| Crystal | System | Functional | Remark | Solute segregation energy, referenced to a substitutional site in bulk Cu (negative values favour segregation) [eV] |
|---|---|---|---|---|
| ruthenium at the asymmetric Σ9 (111)/(-1-15)[1-10] tilt boundary in face-centered cubic copper | substituting on the most compressed Cu site, one solute atom per 1.00 nm² | r2SCAN | this method missed its lab check | 0.28 |